First-principles data

Crystal  Case  Functional  Remark  QCC C_Q for In-115 [MHz]  EFG asymmetry parameter η
amorphous In-Ga oxide (In:Ga = 2:1)  In atom (with a share of the trapped electrons; neighbours O at 2.14, 2.19, 2.30, 2.31 and 2.33 Å; nearest metal Ga at 2.73 Å; 1.95 Å from the defect) at an O vacancy holding one H (charge -1; as H on metal; the missing O was bonded to 2 In and 1 Ga; nearest metals Ga at 1.6 Å, In at 1.9 Å, In at 2.4 Å, In at 3.1 Å and Ga at 3.1 Å)  LAK on r2SCAN geometries  such values missed their lab check, which had only other elements; a learned potential made the glass; metals trap two of the electrons, and in HSE06 such forms are almost never as stable as charge +1  258  0.35
a-InGaZnO (In:Ga:Zn = 10:1:1)  In atom (with a share of the trapped electrons; neighbours O at 2.05, 2.23, 2.28, 2.41 and 2.53 Å; nearest metal In at 2.75 Å; 2.81 Å from the defect) at an O vacancy holding one H (charge -1; as H on metal; the missing O was bonded to 4 In; nearest metals In at 2.0 Å, In at 2.4 Å, Zn at 2.6 Å, In at 2.8 Å and In at 2.8 Å)  HSE06 on r2SCAN geometries  such values missed their lab check, which had only other elements; a learned potential made the glass; it may ionize in a larger cell; metals trap two of the electrons, and in HSE06 such forms are almost never as stable as charge +1; includes a lasting rearrangement of the glass  -448  0.21
a-InGaZnO (In:Ga:Zn = 3:1:1)  In atom (bonded to 6 O; 2.68 Å from the defect) at interstitial H (charge -1; as H on metal; nearest metals In at 1.8 Å, In at 2.3 Å, In at 2.7 Å, In at 3.0 Å and Ga at 3.2 Å)  r2SCAN  such values missed their lab check, which had only other elements; a learned potential made the glass; usually not the lowest form at this charge  178  0.29
a-InGaZnO (In:Ga:Zn = 3:2:1)  In atom (bonded to 6 O at 2.06 to 2.41 Å) (the lower in coupling of 2 such), pristine, quenched model 4  r2SCAN  such values missed their lab check, which had only other elements; a learned potential made the glass  -299  0.57